Calculated properties

Calculations on YCd2 in P6/mmm with HSE06 (remark: without LO-TO splitting) yield a highest phonon wavenumber at q = 0 (without LO–TO splitting) of 154 cm-1.